First-principles data

We ran r²SCAN on hexagonal Co3Ni (P-6m2, #187) and found that its reflectance (450 nm) is 69 %, its reflectance (550 nm) is 68 %, its reflectance (633 nm) is 66 % and its reflectance (650 nm) is 66 %.